Simulation summary

| Compound | System | Method | Remark | Minimum energy thermochemically required for the reaction at 0 K [eV] |
|---|---|---|---|---|
| gas-phase dissociative ionization e⁻ + SnMe3(NMe2) → SnMe3 + NMe2⁺ + 2 e⁻ | - | PBE0-D3(BJ)//ωB97X-D3(BJ) | not checked against measurements; a ground state's spin is unsure; the ion is taken intact, though it has a lower isomer | 11.25 |
| gas-phase dissociative electron attachment e⁻ + GeMe2Cl2 → GeMeCl2 + CH3⁻ | - | r²SCAN-D4//ωB97X-D3(BJ) | not checked against measurements | 3.21 |
| reaction Rh(OH)3(g) + e⁻ → Rh(OH)2⁺(g) + OH(g) + 2e⁻ | - | CCSD(T)//ωB97X-D3(BJ) | not checked against measurements; some of this molecule's thresholds have a large triples correction; a ground state's spin is unsure | 11.90 |
| the gas-phase dissociative ionization e⁻ + ZrF2(OH) → ZrF(OH) + F⁺ + 2 e⁻ | - | PBE0-D3(BJ)//ωB97X-D3(BJ) | not checked against measurements; a ground state's spin is unsure | 24.23 |
| gas-phase negative ion formation via e⁻ + InCl3(OH2) → InCl2(OH2) + Cl⁻ | - | CCSD(T)//ωB97X-D3(BJ) | not checked against measurements | 0.34 |
| the gas-phase ion-pair formation e⁻ + MoCp(OH) → Mo(OH)⁺ + Cp⁻ + e⁻ | - | r²SCAN-D4//ωB97X-D3(BJ) | not checked against measurements | 9.85 |
| gas-phase ion-pair formation e⁻ + SiH2(OtBu) → SiH(OtBu)⁺ + H⁻ + e⁻ | - | ωB97M-V//ωB97X-D3(BJ) | not checked against measurements | 9.47 |
| gas-phase ion-pair formation e⁻ + HfMeF2 → HfMeF⁺ + F⁻ + e⁻ | - | CCSD(T)//ωB97X-D3(BJ) | not checked against measurements | 10.47 |
| reaction Fe(CO)4(OH2)(g) + e⁻ → Fe(CO)4⁺(g) + H2O(g) + 2e⁻ | - | ωB97M-V//ωB97X-D3(BJ) | not checked against measurements; the double hybrid and the other functionals disagree; a ground state's spin is unsure | 7.30 |
| the gas-phase dissociative electron attachment e⁻ + Mo(NtBu)2Me → Mo(NtBu)2 + CH3⁻ | - | B2GP-PLYP-D3(BJ)//ωB97X-D3(BJ) | not checked against measurements; a ground state's spin is unsure | 3.10 |
| gas-phase dissociative ionization e⁻ + HfMeF2 → HfMeF + F⁺ + 2 e⁻ | - | ωB97M-V//ωB97X-D3(BJ) | not checked against measurements; the spin-orbit correction may lower a closed shell slightly too much | 24.17 |
| dissociative electron ionisation of an isolated GaHI2 molecule giving neutral GaHI, I⁺ and 2 outgoing electrons | - | B2GP-PLYP-D3(BJ)//ωB97X-D3(BJ) | not checked against measurements | 13.33 |
| the gas-phase dissociative ionization e⁻ + NiCl2 → NiCl⁺ + Cl + 2 e⁻ | - | B2GP-PLYP-D3(BJ)//ωB97X-D3(BJ) | not checked against measurements | 12.98 |
| reaction Co(CO)3(NO)(g) + e⁻ → Co(CO)2(NO)⁺(g) + CO(g) + 2e⁻ | - | B2GP-PLYP-D3(BJ)//ωB97X-D3(BJ) | not checked against measurements | 8.94 |
| gas-phase dissociative ionization e⁻ + SnEt → Sn + C2H5⁺ + 2 e⁻ | - | B2GP-PLYP-D3(BJ)//ωB97X-D3(BJ) | not checked against measurements; an atom's spin-orbit lowering may be too small | 10.12 |
| reaction IrCl(PF3)(g) + e⁻ → IrCl⁺(g) + PF3(g) + 2e⁻ | - | B2GP-PLYP-D3(BJ)//ωB97X-D3(BJ) | not checked against measurements | 11.63 |
| gas-phase dissociative ionization e⁻ + AlCl2(OMe) → AlCl2⁺ + OCH3 + 2 e⁻ | - | PBE0-D3(BJ)//ωB97X-D3(BJ) | not checked against measurements | 12.47 |
| gas-phase dissociative ionization e⁻ + PhCF3 → C7H4F3⁺ (SMILES FC(F)(F)c1[c]cccc1) + H + 2 e⁻ | parent molecule: trifluoromethylbenzene | B2GP-PLYP-D3(BJ)//ωB97X-D3(BJ) | this method's mean absolute error is over its lab check's limit | 13.56 |
| the gas-phase dissociative electron attachment e⁻ + HfF3Cl → HfF2Cl⁻ + F | - | CCSD(T)//ωB97X-D3(BJ) | not checked against measurements | 5.54 |
| electron-impact fragmentation of ReBr3 gas into the cation ReBr2⁺ and the atomic anion Br⁻ | - | B2GP-PLYP-D3(BJ)//ωB97X-D3(BJ) | not checked against measurements | 8.19 |
| gas-phase dissociative ionization e⁻ + RuCpMe(CO) → RuMe(CO)⁺ + Cp + 2 e⁻ | - | ωB97M-V//ωB97X-D3(BJ) | not checked against measurements | 11.17 |
| dissociative ionization of gas-phase SnOF2 by electron impact to give SnF2⁺ + O + 2e⁻ | - | CCSD(T)//ωB97X-D3(BJ) | not checked against measurements | 13.17 |
| gas-phase dissociative ionization e⁻ + SiF4(thf) → SiF3(thf) + F⁺ + 2 e⁻ | thf: tetrahydrofuran | B2GP-PLYP-D3(BJ)//ωB97X-D3(BJ) | not checked against measurements | 24.18 |
| electron-impact fragmentation of BHFCl gas into the cation BFCl⁺ and the atomic anion H⁻ | - | B2GP-PLYP-D3(BJ)//ωB97X-D3(BJ) | not checked against measurements | 11.79 |